Simulation summary

Calculations on Sb at the W position (Sb_W) in WMoN2 (tungsten molybdenum nitride) in P63/mmc, No. 194 (sublattice concentration 1/8) with PBEsol (remark: doubtful) yield a substitution energy of 5.4 eV.
With RPBE, we obtain for Ta at the Ti position (Ta_Ti) in Ba2ZrTiO6 (barium zirconium titanium oxide) in Amm2, No. 38 (sublattice concentration 1/4) (remark: doubtful: it includes the strain energy of another functional's geometry) a substitution energy of 1.2 eV.
With PBE, we obtain for Sn substituting for In in Sc2InAlO6 in R3 (1 in 4) a substitution energy of 1.5 eV.
Calculations on P substituting for C in CSi5 in C2/m (1 in 6) with PBE yield a substitution energy of -1.2 eV.
With MACE-MPA-0 (machine-learned potential), we obtain for Li at the Cu position (Li_Cu) in lautite (CuAsS) (sublattice concentration 1/8) a substitution energy of -1.5 eV.
Calculations on In at the Zn position (In_Zn) in zinc aluminate in Cmcm, No. 63 (sublattice concentration 1/6) with MACE-MPA-0 (machine-learned potential) yield a substitution energy of 0.7 eV.
Calculations on O at the N position (O_N) (site 7 of 8) in Ge3Si3N8 in Pm, No. 6 (sublattice concentration 1/16) with PBE yield a substitution energy of 0.4 eV.
With SevenNet-l3i5 (machine-learned potential), we obtain for Sn at the Bi position (Sn_Bi) in a sheet of BiSbTe3 (sublattice concentration 1/4) a substitution energy of 0.1 eV.
With LDA, we obtain for Zr at the Nb position (Zr_Nb) in niobium monophosphide in I41md, No. 109 (sublattice concentration 1/18) (remark: doubtful: it includes the strain energy of another functional's geometry) a substitution energy of -0.3 eV.
Calculations on Ge substituting for P in Al4PAs2Sb in P-42m (1 in 4) with PET-OMAD-S (machine-learned potential) yield a substitution energy of 1.6 eV.
With PBEsol, we obtain for Bi at the Cd position (Bi_Cd) in cadmium(II) telluride (sublattice concentration 1/16) (remark: doubtful: it includes the strain energy of another functional's geometry) a substitution energy of 2.0 eV.
Calculations on Si at the Al position (Si_Al) in RbKAl2F8 (rubidium potassium aluminum fluoride) in Cmmm, No. 65 (sublattice concentration 1/4) with PET-OMat-S (machine-learned potential) yield a substitution energy of 5.1 eV.
With PBE+D3(BJ), we obtain for Cr at the Mo position (Cr_Mo) in WMoS2Se2 in P-6m2, No. 187 (sublattice concentration 1/4) (remark: doubtful) a substitution energy of 0.9 eV.
Calculations on Bi at the Te position (Bi_Te) (next to 3 Pd) in PdPtTe2 (palladium platinum telluride) in R3m, No. 160 (sublattice concentration 1/14) with PBE+D3(BJ) yield a substitution energy of 0.3 eV.
With PET-OMAD-S (machine-learned potential), we obtain for As substituting for Te (next to 3 Re) in MoRe3S4Te4 in R3m (1 in 8) a substitution energy of 0.5 eV.
Calculations on Sr at the Cs position (Sr_Cs) in CsCd4As3 (cesium cadmium arsenide) in P4/mmm, No. 123 (sublattice concentration 1/4) with PBEsol+D3(BJ) (remark: doubtful: it includes the strain energy of another functional's geometry) yield a substitution energy of -0.2 eV.